Computed values

Formula  observed  Theory  ⟨mh*⟩ [m0]
GaP  hole mass = 0.67 m_e (sphalerite)  r2SCAN, averaged at 300 K, over all directions  0.40